{"formula": "barium titanium tin oxide (Ba₂TiSnO₆)", "sg": "P4/mmm", "case": "biaxial ε∥ = -1%, (001) plane", "xc": "rigid-ion Morse (force field)", "energy difference ΔE with respect to the unstrained lattice [meV atom⁻¹]": 2.213, "direction-averaged in-plane stress σip (positive for tension) [GPa]": -2.678}
{"formula": "Sn3Ge5", "sg": "P3m1", "case": "-1% biaxial strain in the (0001) plane", "xc": "GGA-PBE", "energy difference ΔE with respect to the unstrained lattice [meV atom⁻¹]": 2.072, "direction-averaged in-plane stress σip (positive for tension) [GPa]": -1.196}